Task: estimate the r²SCAN result for Bi4Ru2O11 in P-1.
Answer: vibrational Helmholtz free energy at 50 K 55 meV/atom, vibrational Helmholtz free energy at 100 K 53 meV/atom, vibrational Helmholtz free energy at 200 K 40 meV/atom, vibrational Helmholtz free energy at 298 K 19 meV/atom, vibrational Helmholtz free energy at 600 K -84 meV/atom and vibrational Helmholtz free energy at 1000 K -276 meV/atom

Task: estimate the r2SCAN+U result for Li2VF6 in P42/mnm.
Answer: vibrational Helmholtz free energy at 50 K 59 meV/atom, vibrational Helmholtz free energy at 100 K 58 meV/atom, vibrational Helmholtz free energy at 200 K 49 meV/atom, vibrational Helmholtz free energy at 298 K 32 meV/atom, vibrational Helmholtz free energy at 600 K -59 meV/atom and vibrational Helmholtz free energy at 1000 K -235 meV/atom

Q: What does r2SCAN+rVV10 give for GaMnAg2Se4 in I-4?
A: The vibrational Helmholtz free energy at 50 K is 23 meV/atom, the vibrational Helmholtz free energy at 100 K is 17 meV/atom, the vibrational Helmholtz free energy at 200 K is -10 meV/atom, the vibrational Helmholtz free energy at 298 K is -48 meV/atom, the vibrational Helmholtz free energy at 600 K is -208 meV/atom and the vibrational Helmholtz free energy at 1000 K is -479 meV/atom.

Q: What does r2SCAN+rVV10 give for AlCl3 (aluminum chloride) in C2/m?
A: The vibrational Helmholtz free energy at 50 K is 43 meV/atom, the vibrational Helmholtz free energy at 100 K is 40 meV/atom, the vibrational Helmholtz free energy at 200 K is 27 meV/atom, the vibrational Helmholtz free energy at 298 K is 3 meV/atom, the vibrational Helmholtz free energy at 600 K is -109 meV/atom and the vibrational Helmholtz free energy at 1000 K is -317 meV/atom.

Q: What does r²SCAN give for CdK2P2O7 in C2/c?
A: The vibrational Helmholtz free energy at 50 K is 79 meV/atom, the vibrational Helmholtz free energy at 100 K is 76 meV/atom, the vibrational Helmholtz free energy at 200 K is 65 meV/atom, the vibrational Helmholtz free energy at 298 K is 46 meV/atom, the vibrational Helmholtz free energy at 600 K is -46 meV/atom and the vibrational Helmholtz free energy at 1000 K is -220 meV/atom.

Q: What does r²SCAN give for Ir (iridium)?
A: The vibrational Helmholtz free energy at 50 K is 27 meV/atom, the vibrational Helmholtz free energy at 100 K is 23 meV/atom, the vibrational Helmholtz free energy at 200 K is 4 meV/atom, the vibrational Helmholtz free energy at 298 K is -27 meV/atom, the vibrational Helmholtz free energy at 600 K is -166 meV/atom and the vibrational Helmholtz free energy at 1000 K is -410 meV/atom.

Task: estimate the r²SCAN result for YAgS2 in P3m1.
Answer: vibrational Helmholtz free energy at 50 K 30 meV/atom, vibrational Helmholtz free energy at 100 K 24 meV/atom, vibrational Helmholtz free energy at 200 K 2 meV/atom, vibrational Helmholtz free energy at 298 K -31 meV/atom, vibrational Helmholtz free energy at 600 K -174 meV/atom and vibrational Helmholtz free energy at 1000 K -424 meV/atom

Task: estimate the r2SCAN+rVV10 result for ZrSeS in P3m1.
Answer: vibrational Helmholtz free energy at 50 K 34 meV/atom, vibrational Helmholtz free energy at 100 K 30 meV/atom, vibrational Helmholtz free energy at 200 K 12 meV/atom, vibrational Helmholtz free energy at 298 K -16 meV/atom, vibrational Helmholtz free energy at 600 K -145 meV/atom and vibrational Helmholtz free energy at 1000 K -376 meV/atom